Calculated properties

Compound & Symmetry & Case & Theory & Remark & Result \\
\hline
CH$_3$-terminated amorphous SiO$_2$ (4.1 Si-CH$_3$ nm⁻²) & - & Zr atom (in a molecule with no bond to the surface; bonded to 4 N) of intact adsorbed Zr(NMe2)4, surface coverage 0.69 nm⁻² & r2SCAN on r2SCAN+rVV10 geometries & one small patch, and a learned potential made the glass & ground-state partial charge on Zr from Bader analysis 2.33 e; Bader charge of Zr with the core hole (hole charge included) 2.23 e; core-hole-induced increase in the adsorbate's Bader electron count (overestimates CT) 0.05 \\
a-Si$_3$N$_4$ surface bearing 4.3 NH$_2$ groups and 4.3 NH groups per nm² & - & reaction Ru(tmm)(CO)3 → Ru(tmm)(CO)2* + CO (Ru(tmm)(CO)3 = tricarbonyl(trimethylenemethane)ruthenium) at a full inhibitor layer of acetylacetone (enol) (bound by Hacac + NH2* → C5H7O2* + NH3; 3.4 per nm²), less one molecule per cell,, slab cell with a surface area of 1.16 nm² & optB88-vdW//r2SCAN+rVV10 & not checked against measurements; its edge-sharing tetrahedra may be unusually reactive; one patch of a glass that a learned potential made; the slab has a lower form & ΔE$_{rxn}$ (separated reactants → adsorbed products) 0.93 eV; reaction energy from the separated reactants to the separated products 1.18 eV \\
Si–O bond cleavage in Si(OH)$_2$F-OSi(OH)$_3$ (a cluster model of SiO$_2$) by aqueous F⁻ in the presence of NH$_4$⁺ & - & reactants plus 3 explicit H2O, preformed etchant complex conc. 1 M, associative mechanism & ωB97M-V/C-PCM//B3LYP-D4 & this method missed its lab check; the change with temperature is unreliable & log10 of the Eyring rate constant per bond (s⁻¹) at 80 °C and 1 M preassociated etchant 4.2 \\
cuprite (cuprous oxide) & - & Zn substituting for Cu (Zn$_{\mathrm{Cu}}$), charge +1, atom: O with 1 Zn at 1.85 Å and 3 Cu at 1.85 Å, 1.9 Å from the defect & HSE06 ΔSCF on r2SCAN geometries & such values missed their lab check & O 1s BE shift vs. pristine crystal 0.98 eV \\
amorphous oxide of In and Ga in the atomic ratio 1:1 & - & Ga atom (bonded to 5 O at 1.83 to 2.20 Å), defect-free, melt-quenched sample 3 & HSE06 on r2SCAN geometries & such values missed their lab check; a learned potential made the glass & NQCC C_Q for Ga-71 -18.5 MHz \\
cristobalite-like germanium diselenide & I$\bar{4}$2d & Fe substituting for Ge (Fe$_{\mathrm{Ge}}$), under the most favourable growth conditions for the dopant, Δμ_Fe = -0.64 eV and Δμ_Ge = -0.53 eV relative to the elemental phases & r2SCAN+rVV10 with HSE06 band edges & an unsure finite-size correction; not checked against measurements & defect formation energy at the valence band maximum (q = -4) 9.38 eV \\
InGaZnO$_4$ quenched into the amorphous state at 3 K ps⁻¹ & - & O atom (bonded to 2 In and 2 Zn at 2.02 to 2.19 Å), defect-free, melt-quenched sample 2 & r²SCAN & such values missed their lab check; a learned potential made the glass & ¹⁷O quadrupole coupling constant (C_Q) -2.91 MHz; electric-field-gradient (EFG) asymmetry η 0.52 \\
Li2PdGa & F-43m & (110) top surface, current along [1-10], single crystal with fully diffuse surfaces & r2SCAN + a Boltzmann size-effect model & not checked against measurements; its bulk resistivity comes from a calculation that missed its lab check & resistivity of a 5 nm wide square wire at 295 K 24.9 μΩ cm; resistivity of a 10 nm wide square wire at 295 K 16.5 μΩ cm; resistivity of a 20 nm wide square wire at 295 K 12.4 μΩ cm \\